Computed values

Cu (#225), brittle cleavage along a (100) sheet of Ge solutes occupying Cu lattice sites, 3.92 Ge per nm² or 1 per 4 primitive cells of the plane, neutral cell, cut between atomic planes 1.79 Å apart by r2SCAN+rVV10 on r2SCAN geometries (remark: the same calculation in r2SCAN missed its lab check) -> change in relaxed ideal work of fracture per Ge atom (energy at the new surface minus that in the bulk, negative if embrittling) -0.81 eV, change in relaxed work of separation ΔW_sep/W_sep,0 relative to the pure crystal -12.4 %
CoSi2 (#225), brittle cleavage along a (111) sheet of Ge solutes occupying Si lattice sites, fluorite-type structure, 2.05 Ge per nm² or 1 per 4 primitive cells of the plane, neutral cell, cut between atomic planes 1.53 Å apart, with Si outermost on both sides by r2SCAN+rVV10 on r2SCAN geometries (remark: not checked against measurements) -> change in relaxed ideal work of fracture per Ge atom (energy at the new surface minus that in the bulk, negative if embrittling) -0.67 eV, change in relaxed work of separation ΔW_sep/W_sep,0 relative to the pure crystal -5.7 %, relaxed work of separation W_sep (both surfaces combined) 3.62 J m-2